We ran DFT (LDA) on Cs3H4KO4 (space group P1) (remark: doubtful: it includes the strain energy of another functional's geometry) and found that its formation energy referenced to the Cmc21 phases of KHO and CsHO is 18.11 meV per atom.